Simulation summary

Compound & Space group & Case & Method & Remark & Substitutional energy [eV] \\
\hline
monoclinic Ga6Te3SeS2 & #8 & Al substituting for Ga (site 4 of 6), 1 in 18 & PBEsol+D3(BJ) & doubtful: it includes the strain energy of another functional's geometry & 0.05 \\
Hf3Ta2NbC6 & P3m1 & Sc substituting for Ta (site 1 of 2), 1 in 6 & DFT (PBEsol) & - & -0.42 \\
FeAl3Si2 & Pbcn & Os substituting for Fe, 1 in 4 & DFT (PBEsol) & - & -0.07 \\
AgBSe2 & - & Ga substituting for B in a sheet, 1 in 8 & DFT (r2SCAN) & - & -0.93 \\
AgZn2InTe4 & I-42m & Pb substituting for In, 1 in 4 & DFT (PBEsol) & - & 0.95 \\
β-B3Si & - & Fe substituting for Si (site 1 of 2), 1 in 8 & DFT (r2SCAN) & - & 2.29 \\
Ca2Ru3O8 & P1 & Sb substituting for Ru (site 2 of 3), 1 in 6 & hybrid DFT (HSE06) & doubtful: it includes the strain energy of another functional's geometry & -1.73 \\
ZnTa2O6 & P42/mnm & Ge substituting for O (site 1 of 2), 1 in 24 & DFT (LDA) & doubtful: it includes the strain energy of another functional's geometry & 8.74 \\
trigonal Al2Cu3NiHf2 & #156 & Sc substituting for Hf (14-fold site), 1 in 8 & DFT (PBEsol) & - & -0.08 \\
Au4Cu5 & I4/mmm & Pt substituting for Cu (next to 6 Au and 6 Cu), 1 in 15 & WC & doubtful: it includes the strain energy of another functional's geometry & -0.08 \\
rhombohedral yttrium scandate & #146 & Pb substituting for Sc (site 2 of 2), 1 in 8 & r2SCAN+rVV10 & - & 7.33 \\
hexagonal Ta2CN & #187 & P substituting for C, 1 in 8 & PET-OMAD-S (machine-learned potential) & - & 0.23 \\
L11 CuPt & - & Pb substituting for Cu, 1 in 16 & DFT (r2SCAN) & - & 0.81 \\
monoclinic Al8MoW2 & #12 & Cd substituting for Al (next to 7 Al and 5 W), 1 in 24 & DFT (PBEsol) & - & 1.74 \\
monoclinic LuYLa2O6 & #14 & Mg substituting for Lu, 1 in 4 & r2SCAN+rVV10 & - & 5.11 \\
trigonal GaIn5Te4Se2 & #156 & Si substituting for In (site 4 of 5), 1 in 15 & rev-vdW-DF2 & doubtful: it includes the strain energy of another functional's geometry & 1.07 \\